First-principles data

| crystal | space group | theory | volume [Å³/atom] |
|---|---|---|---|
| Al1 Pt4 Si3 | Pm | r2SCAN meta-GGA | 15.1 |
| Ge2 Mn1 Zr2 | C2/m | r2SCAN meta-GGA | 17.8 |
| Fr1 Gd1 Po2 | R-3m | r²SCAN+rVV10 | 43.0 |
| O13 Si3 Sr1 Y4 | P6₃ | r2SCAN meta-GGA | 12.5 |
| MoCr2 | Cmcm | r2SCAN meta-GGA | 13.6 |
| LaCoNiAs2 | P4/nmm | r2SCAN meta-GGA | 16.9 |
| BeSe | P4/nmm | r²SCAN+rVV10 | 18.7 |
| C1 In1 Nb1 Ti1 | P-6m2 | r2SCAN meta-GGA | 15.3 |
| Y4CoPt3 | Pmm2 | r2SCAN meta-GGA | 22.1 |
| Ga1 Mg2 Pd4 Sn1 | R-3m | r2SCAN meta-GGA | 15.8 |
| HgNi2TeO6 | R3 | r²SCAN+U | 11.5 |
| La2RhAl7 | P-4m2 | r2SCAN meta-GGA | 20.4 |
| CaMgSn2 | P4/mmm | r2SCAN meta-GGA | 25.3 |
| Bi1 Pa1 S4 | P2/m | r²SCAN+rVV10 | 27.3 |
| Sc2Zr3Sb3 | P63/mcm | r2SCAN meta-GGA | 22.3 |
| Cl3 N1 Sr2 | C2/m | r²SCAN+rVV10 | 23.8 |